formula	space group	method	lowest optical-branch frequency at the BZ center (negative for an imaginary mode) [cm-1]
WAs$_{2}$	I4/mcm	GGA-PBEsol	99.15